{"formula": "Zr2ZnN", "sg": "Cmcm", "xc": "r2SCAN", "calculated band gap [eV]": 0.0}
{"formula": "MgBe3Te4", "sg": "P-43m, cubic", "xc": "HSE06@PBE", "calculated band gap [eV]": 2.8}